Simulation summary

When interstitial hydrogen in amorphous gallium zinc oxide (Ga:Zn = 1:5) (sample mean) is calculated with HSE06 + transition-state theory with r2SCAN prefactors (remark: a learned potential made the glass; the activation energy is too high, to judge by measurements), the log₁₀(D / cm² s⁻¹) at 100 °C for E_F = E_CBM, including trapping at q = -1 is -18.4.
When C on Al's site in alpha-Al2O3 (R-3c) (net spin 1 μB at charge -2 and 2 μB at charge -3) is calculated with HSE06 + one-dimensional multiphonon theory (remark: one charge is never the lowest (negative U); the spin is unsure; such values missed their lab check badly, and real capture can be far faster), the direct multiphonon-emission cross section for conduction-band electron capture at room temperature, q = -2 is 1.2e-18 cm², the direct multiphonon-emission cross section for conduction-band electron capture at 150 K, q = -2 is 9.5e-20 cm², the direct multiphonon-emission cross section for conduction-band electron capture at 450 K, q = -2 is 4e-18 cm², the C_n (300 K, direct multiphonon capture, defect charge q = -2 before capture) is 2.3e-11 cm³/s and the E_a of the electron capture cross section around 300 K, defect initially in charge state -2 is 0.08 eV.
We ran r2SCAN-D4//ωB97X-D3(BJ) on the gas-phase protolysis MoH2Cp2 + (CH3)2NNH2 → MoH(CH3N(CH3)NH)Cp2 + H2 (remark: the same calculation in ωB97M-V missed its lab check on transition metals' reaction enthalpies) and found that its ΔH of reaction at 298 K is 46.9 kJ mol⁻¹.
We ran HSE06 on V_O near the HfO2/GaN(0001) interface (3.5 Å from the N-face GaN (000-1) interface (interface 2) into the amorphous HfO2, bonded to 4 Hf) (remark: one site in one model) and found that its spin-only total magnetic moment of the supercell, charge state +1 is 1 Bohr magnetons, its d_min(Hf–Hf) across the vacancy, q = +1 is 3.15 Å and its largest atomic Hirshfeld spin population, on Hf, charge state +1 is 0.27 Bohr magnetons.
We ran HSE06 on S on P's site next to a vacancy of Ga in zinc-blende GaP (F-43m) (charge -1, spin 1/2, about Cs symmetry, nucleus: Ga with 4 P at 2.34 to 2.38 Å, 2.34 Å from the atom with the most spin, mean of 2 alike) and found that its Voronoi atomic spin population ρ is 0.004 electrons, its site-projected net spin of s character (PAW sphere) is -0.003 electrons, its atomic p spin population ρ_p (PAW sphere) is -0.002 electrons and its integrated d spin density inside the atomic PAW sphere is 0.005 electrons.
We ran HSE06 on substitutional Bi on the S site in 3R-MoS2 (3a site, CN = 3 (Mo), d_avg = 2.40 Å) and found that its distance between Bi and its nearest neighbor Mo in the -1 charge state is 2.79 Å and its off-centre displacement of the Bi atom at charge -1 is 0.51 Å.
When an O atom (of a hydroxyl; neighbours Zn at 1.96 Å (which has 3 O), Zn at 2.13 Å (4 O), Zn at 2.25 Å (4 O); H at 0.984 Å; 0.98 Å from the defect) at an O vacancy holding two H (charge +2; as one H on metal and a hydroxyl; the missing O was bonded to 1 Ga and 2 Zn; nearest metals Ga at 1.7 Å, Zn at 2.1 Å, Zn at 2.1 Å, Zn at 2.9 Å and Zn at 3.8 Å) in amorphous Ga-Zn mixed oxide with a molar Ga-to-Zn ratio of 1:1 is calculated with HSE06 on r2SCAN geometries (remark: such values missed their lab check; a learned potential made the glass), the oxygen-17 quadrupolar coupling C_Q is -4.83 MHz and the EFG asymmetry parameter η is 0.50.
When substitutional Ge on the La site in A-La2O3 (charge 0, spin 1/2, about C3v symmetry, nucleus: La with 7 O at 2.39 to 2.74 Å, 5.78 Å from the atom with the most spin, mean of 3 alike) is calculated with r2SCAN on HSE06 geometries (remark: this charge is never the stable one), the Voronoi atomic spin population ρ is 0.001 electrons.
We ran G0W0@ωB97X-D3(BJ)//ωB97X-D3(BJ) on gaseous Si(NCO)2 (name: bis(isocyanato)silicon) and found that its BE of occupied level 7 (levels counted from the highest, degeneracies grouped) is 16.4 eV, its BE of occupied level 8 (levels counted from the highest, degeneracies grouped) is 17.3 eV, its BE of occupied level 9 (levels counted from the highest, degeneracies grouped) is 17.8 eV and its BE of occupied level 10 (levels counted from the highest, degeneracies grouped) is 18.4 eV.
When Ag on Si's site in 3C-SiC (F-43m) (net spin 3 μB at charge 0 and 2 μB at charge -1) is calculated with HSE06 + one-dimensional multiphonon theory (remark: the spin is unsure; other routes probably dominate; such values missed their lab check badly, and real capture can be far faster), the hole trapping cross-section at room temperature, direct multiphonon mechanism, trap charge -1 before capture is 1.9e-22 cm², the hole trapping cross-section at 150 K, direct multiphonon mechanism, trap charge -1 before capture is 2e-22 cm², the hole trapping cross-section at 450 K, direct multiphonon mechanism, trap charge -1 before capture is 3.8e-22 cm², the hole trapping coefficient at room temperature via direct multiphonon emission, trap charge state -1 prior to capture is 1.7e-15 cm³/s and the thermal activation energy of σ_p near 300 K, hole capture by the defect in charge state -1 is 0.02 eV.
We ran harmonic transition-state theory on r2SCAN+rVV10//rev-vdW-DF2 on the reaction Si2H6* → SiH3SiH2* + H* on Si/Ti-terminated Ti5Si3(0001) (remark: the same calculation in rev-vdW-DF2 missed its lab check on barriers; run without spin, with rev-vdW-DF2's change with spin added; the program warned about an electronic state; the barrier may be too low, as DFT didn't follow the whole path; it probably has a faster way to split) and found that its log10(k_1/s⁻¹), forward step, T = 200 °C is 10.1, its log10(k_1/s⁻¹), forward step, T = 300 °C is 10.6, its log10(k_1/s⁻¹), forward step, T = 400 °C is 11.0, its log10 of the reverse rate coefficient in s⁻¹ per surface site at 300 °C, for unit coverages of the reacting species is -1.5 and its log10 of the reactive uptake coefficient per gas-surface collision at T = 300 °C is 0.0.
When the band of the symmetric Si-C stretch of CH3 bonded to Si (one mode per cell) at the reacting site after the step SiMe3(NMe2) → SiMe3* + NMe2* on bare Ge(100), with buckled dimers (p(2×2)) (1.3 nm² cell) is calculated with PBEsol (remark: the product may have lower forms), the harmonic frequency ω is 607 cm^-1.
When *CH3CH(CH3)OH → *CH3C(CH3)OH + *H on CO*-precovered Mo(110), 10.7 CO* nm⁻² (lateral cell area: 1.12 nm²) is calculated with rev-vdW-DF2 (remark: the barrier may be too high, as the path starts above the reactants' lowest state; the layer rearranges into a higher form than its reference, and a lower one may exist; the barrier may be too low, as DFT didn't follow the whole path), the C-H bond length in the transition state (breaking bond) is 1.65 Å, the magnitude of the imaginary vibrational wavenumber at the saddle point, slab kept rigid is 779 cm^-1, the net Bader charge of the adsorbate at the transition state is 0.36 e and the ΔE_ZPE‡ for the forward reaction is -0.12 eV.
When the etch step CCl4(g) → CCl (on 3 Ta) + 3 Cl (each on 3 Ta) (CCl4 breaking its C-Cl bond) on adsorbate-free θ-phase TaN(0001) ending in Ta (A = 0.89 nm² per surface cell) is calculated with r2SCAN+rVV10 (remark: not checked against measurements; its electronic state is in doubt; the surface is metastable, as it has a lower form), the energy change from the separated reactants to the product is -12.22 eV.
We ran BEEF-vdW on rev-vdW-DF2 geometries on an ordered monolayer of the sulfonic acid C10H5F17O3S (R-SO3H → RSO3* + H*, R = 1H,1H,2H,2H-perfluorodecyl, H* on a surface anion) on pristine (110) surface of rutile GeO2 (remark: not checked against measurements; sensitive to the slab's thickness; a small difference, which magnifies errors) and found that its reaction energy per additional molecule as coverage goes from 2.24 to 2.80 nm⁻² (negative if favourable) is -3.0 eV and its reaction energy per additional molecule as coverage goes from 2.80 to 3.74 nm⁻² (negative if favourable) is -1.1 eV.
We ran r2SCAN+rVV10 on Fe 3-atom cluster supported on TiN(111) with a complete O layer occupying the next layer of N sites (remark: an idealized termination; this method missed its lab check; reactions weren't searched for, so a lower one may exist) and found that its relative energy of the surface-bond-cleaving geometry versus the lowest-lying intact geometry is -1.07 eV.
When the (4-1-30) surface of Co (P63/mmc) (unreconstructed, terrace ending in a close pair of planes, vicinal to (10-10), lowest-energy edge termination in PBEsol, whose least coordinated atom is Co with 7 neighbours) is calculated with r2SCAN+rVV10 on rescaled PBEsol geometries (remark: not checked against measurements), the surface energy per unit area is 2.8 J/m^2. In experiments on Co (Fm-3m), the mean surface energy is 2.282 J/m² (high temperature, near melting point).
We ran HSE06 on Al interstitial migration in hafnon (HfO4Si) (path: the lowest for long-range travel, charge +1) (remark: not checked against measurements) and found that its migration barrier E_m is 1.82 eV.
When a free-standing ZrO2 slab (parent phase: antipolar orthorhombic Pbca, orientation: (211), cation layers: 5) (orientation given for a 10.1 × 5.3 × 5.1 Å bulk cell, top and bottom each with 4 × (O exchanged for 2 F) per 91 Å²) is calculated with r2SCAN+rVV10 (remark: not checked against measurements; the k-mesh can miss a band edge), the electron affinity from the bulk CBM, averaged over both surfaces is 3.94 eV.
When a Cu–Mg defect pair (Cu_Zn–Mg_Zn) in B4 OZn (charge +1, spin 1, about C1 symmetry, nucleus: O with 1 Cu at 1.89 Å and 3 Zn at 1.99 to 2.04 Å, 1.89 Å from the atom with the most spin) is calculated with HSE06, the ¹⁷O isotropic hyperfine coupling constant is -11.2 MHz, the uniaxial hyperfine constant b of the oxygen-17 nucleus (A∥ = a + 2b) is -8.72 MHz, the ¹⁷O quadrupole coupling constant is -1.93 MHz, the EFG asymmetry parameter η is 0.43, the Voronoi atomic spin population ρ is 0.154 electrons and the site-projected net spin of s character (PAW sphere) is 0.004 electrons.
We ran r2SCAN on an O vacancy with added H near the interface of amorphous HfO2 on amorphous Al2O3 (0.1 Å into the amorphous Al2O3 from interface 1) (remark: one site in one model; a metastable level in HSE06; the passivant doesn't stay bonded at the defect; a nearby site is lower; a lower state of another sort isn't counted; includes a wider rearrangement of the stack; the same calculation in HSE06 missed its lab check) and found that its +2/+1 CTL referenced to the VBM of amorphous HfO2 is 1.12 eV.
When bulk AlAs (F-43m) in which Te substitutes for 6.25% of the As (N_Te = 1.4×10²¹ cm⁻³) (periodically repeated neutral dopants, lattice constants fixed at the undoped r2SCAN values, no SOC) is calculated with TASK on r2SCAN geometries (remark: the same calculation in HSE06 missed its lab check), the height of the Fermi level above the valence band top is 2.894 eV, the optical (conductivity) effective mass of electrons is 0.405 m₀ and the unscreened plasma energy ħω_p is 2.16 eV.
When the Te primary knock-on atom (PKA) in Sb2Te3 (tetradymite structure, recoil atom with 6 Sb bonds, 140-atom supercell at 0 K, r2SCAN+rVV10 equilibrium lattice, kicked along [0.61 -1 0.39 -0.08], 37° off the nearest bond, line of flight 1.6 Å from the Te atom 4.0 Å ahead, one trajectory, recoil energy 20.6 eV) is calculated with r2SCAN molecular dynamics, the kinetic energy of the primary knock-on atom at 7.03 fs is 20.27 eV, the kinetic energy of the primary knock-on atom at 11.11 fs is 19.76 eV, the kinetic energy of the primary knock-on atom at 17.35 fs is 18.39 eV, the kinetic energy of the primary knock-on atom at 23.87 fs is 16.20 eV, the kinetic energy of the primary knock-on atom at 35.93 fs is 12.06 eV and the kinetic energy of the primary knock-on atom at 52.87 fs is 8.45 eV.
When oxygen vacancy near the GeO2/Ge(001) interface (depth 1.9 Å in a-GeO2 from interface 1, site with 2 Ge bonds, Fermi level at the Ge valence-band maximum, referenced to O2 molecules) is calculated with r2SCAN (remark: one site in one model; not checked against measurements), the formation energy (q = 0) is 2.92 eV.
When the band of the Hf-O stretch of OH bonded to Hf (mixed with the bend of OH bonded to Hf; the 3rd highest in wavenumber of 3 such; 2 modes per cell) at the reacting site before the step Hf-O-H* + GaMe3 → Hf-O-GaMe2* + CH4 (earlier: HfCl4 binds at O-H and loses Cl as HCl, then H2O replaces the grafted group's Cl with OH, releasing HCl (three times)) on α-cristobalite SiO2(101) with 4.9 single silanols per nm² (1.6 nm² cell) is calculated with r2SCAN+rVV10 (remark: such values missed their lab check in r2SCAN+rVV10), the lowest harmonic normal-mode frequency within the band is 536 cm^-1, the ω_harm (highest mode of the band) is 552 cm^-1, the harmonic vibrational wavenumber for light polarised along the surface normal is 538 cm^-1 and the harmonic IR band position for light polarized parallel to the surface is 546 cm^-1.
When an O atom (neighbours Zn at 1.96 Å (which has 5 O), In at 2.12 Å (4 O), In at 2.16 Å (5 O), In at 2.36 Å (7 O); 3.14 Å from the defect) at an O vacancy holding one H (charge 0; as H on metal; the missing O was bonded to 2 In and 1 Zn; nearest metals In at 2.0 Å, In at 2.0 Å, Zn at 2.2 Å, Ga at 2.9 Å and Ga at 3.0 Å) in amorphous InGaZnO4 is calculated with HSE06 on r2SCAN geometries (remark: not checked against measurements; a learned potential made the glass; it may ionize in a larger cell; this form is never the stable one in HSE06), the ¹⁷O isotropic hfcc is -79.0 MHz, the ¹⁷O hyperfine tensor eigenvalue closest to zero is -67.0 MHz, the ¹⁷O HFC tensor principal value of intermediate magnitude is -67.0 MHz and the principal ¹⁷O HFCC (largest in magnitude) is -103 MHz.
When the band of the skeletal bend at CH bonded to two C and Ru (mixed with the antisymmetric Ru-C stretch of CH bonded to two C and Ru; the lower in wavenumber of 2 such; 2 modes per cell) at the reacting site after the step RuCp2 → Ru(C5H5)* + C5H5* on clean Al(111) (A_cell = 1.1 nm²) is calculated with PBEsol (remark: such values missed their lab check in r2SCAN+rVV10; the product may have lower forms), the intensity-weighted band centre (harmonic) is 565 cm^-1.
When diffusion of the interstitial F along the Σ5 (310)[001] symmetric tilt grain boundary in fluorite NiSi2 is calculated with PBEsol (remark: not checked against measurements), the energy change on moving the defect from bulk NiSi2 to the boundary (negative if energetically favourable) is -2.07 eV.
When an N vacancy near the Si2N2O-on-Si(001) interface after Cl addition to the defect (at a depth of 0.2 Å in the Si from interface 1) is calculated with HISS (remark: one site in one model; shallow levels aren't counted), the q(E_F = E_VBM), Si is 2 e and the equilibrium defect charge for the Fermi level at E_C of Si is 0.00 e.
We ran r2SCAN+rVV10 on rescaled r2SCAN geometries on Ar bound to the C vacancy in CW (No. 187) (Ar coordinated by 6 W and 8 C, vacancy formation energy included, Ar referenced to Ar gas and removed C to elemental C) (remark: not checked against measurements) and found that its heat of solution without zero-point correction is 11.06 eV and its energy of solution corrected for zero-point vibrations using r2SCAN frequencies is 11.13 eV.
When an O atom (bonded to 1 In and 2 Ga; to 2 Ga and 1 Zn without the defect; 2.51 Å from the defect) at an O vacancy (charge +2; the missing O was bonded to 1 In and 2 Ga; nearest metals Ga at 2.1 Å, In at 2.1 Å, Ga at 2.6 Å, Ga at 3.0 Å and In at 3.5 Å) in amorphous multicomponent oxide with In, Ga and Zn cations in a mole ratio of 1:4:1 is calculated with r2SCAN (remark: such values missed their lab check; a learned potential made the glass), the oxygen-17 quadrupolar coupling C_Q is -4.04 MHz and the EFG asymmetry parameter η is 0.85.
When gaseous Cu(thd)2⁺ (triplet, cation of: bis(2,2,6,6-tetramethyl-3,5-heptanedionato)copper) is calculated with ωB97M-V//ωB97X-D3(BJ) (remark: the singlet is spin-contaminated, so the true gap is probably about twice this; a ground state's spin is unsure), the ΔE_elec(singlet − triplet) is 0.02 eV.